## Ta2IrTe6 (C2/m)
r²SCAN+rVV10 results
small-sphere absorption in water over the 400–700 nm range: 13 μm²/μm³
small-sphere absorption in water over the 700–1350 nm range: 9.4 μm²/μm³

## HfTiCAs (P-6m2)
DFT (r2SCAN) results
small-sphere absorption in water over the 400–700 nm range: 12 μm²/μm³
small-sphere absorption in water over the 700–1350 nm range: 7.4 μm²/μm³

## SrNiGa (P4/nmm)
DFT (r2SCAN) results
small-sphere absorption in water over the 400–700 nm range: 30 μm²/μm³
small-sphere absorption in water over the 700–1350 nm range: 7.9 μm²/μm³

## BaIn4Ga2 (Cmmm)
DFT (r2SCAN) results
small-sphere absorption in water over the 400–700 nm range: 11 μm²/μm³
small-sphere absorption in water over the 700–1350 nm range: 2.6 μm²/μm³

## ScTe3 (P21/m)
r²SCAN+rVV10 results
small-sphere absorption in water over the 400–700 nm range: 14 μm²/μm³
small-sphere absorption in water over the 700–1350 nm range: 7.8 μm²/μm³

## CuGaSe2 (P3m1)
DFT (r2SCAN) results
small-sphere absorption in water over the 400–700 nm range: 6.2 μm²/μm³
small-sphere absorption in water over the 700–1350 nm range: 1.8 μm²/μm³

## Ca2Ni2GeSi (P4mm)
DFT (r2SCAN) results
small-sphere absorption in water over the 400–700 nm range: 25 μm²/μm³
small-sphere absorption in water over the 700–1350 nm range: 9.7 μm²/μm³

## ScMn2Al (P4mm)
DFT (r2SCAN) results
small-sphere absorption in water over the 400–700 nm range: 18 μm²/μm³
small-sphere absorption in water over the 700–1350 nm range: 4.5 μm²/μm³

## CrB-type NbB (Cmcm)
DFT (r2SCAN) results
small-sphere absorption in water over the 400–700 nm range: 14 μm²/μm³
small-sphere absorption in water over the 700–1350 nm range: 4.6 μm²/μm³

## CaLaCu3 (Cmcm)
DFT (r2SCAN) results
small-sphere absorption in water over the 400–700 nm range: 30 μm²/μm³
small-sphere absorption in water over the 700–1350 nm range: 4.0 μm²/μm³

## NiIrSn4 (P4/mmm)
DFT (r2SCAN) results
small-sphere absorption in water over the 400–700 nm range: 15 μm²/μm³
small-sphere absorption in water over the 700–1350 nm range: 6.0 μm²/μm³

## K4Au7Ge2 (R-3m)
DFT (r2SCAN) results
small-sphere absorption in water over the 400–700 nm range: 20 μm²/μm³
small-sphere absorption in water over the 700–1350 nm range: 6.4 μm²/μm³

## Ni2SnTe (P-6m2)
DFT (r2SCAN) results
small-sphere absorption in water over the 400–700 nm range: 15 μm²/μm³
small-sphere absorption in water over the 700–1350 nm range: 5.7 μm²/μm³

## CaBi2NbO8 (Cmmm)
DFT (r2SCAN) results
small-sphere absorption in water over the 400–700 nm range: 5.9 μm²/μm³
small-sphere absorption in water over the 700–1350 nm range: 10 μm²/μm³

## AgInSe2 (P3m1)
r²SCAN+rVV10 results
small-sphere absorption in water over the 400–700 nm range: 5.6 μm²/μm³
small-sphere absorption in water over the 700–1350 nm range: 2.0 μm²/μm³

## MgPdSi2 (P21/m)
DFT (r2SCAN) results
small-sphere absorption in water over the 400–700 nm range: 14 μm²/μm³
small-sphere absorption in water over the 700–1350 nm range: 6.6 μm²/μm³